compound; symmetry; case; theory; remark; result
ZrMoN2; P-6m2; neutral Zr-on-Mo antisite (Zr_Mo), 36-atom host supercell, chemical potentials taken from the elemental phases; PET-MAD-S 1.6 (machine-learned potential); -; E_form -2.78 eV
carbon; -; substitutional N (N_C) in a sheet, 1 out of 32; DFT-PBE; doubtful; work function 3.39 eV